First-principles data

Formula, Space group, System, Method, Ionization potential (IP) [eV]
orthorhombic Mg₂HgZn₂Te₅(100) surface, No. 44, 8.9 Å film, DFT-PBEsol, 5.4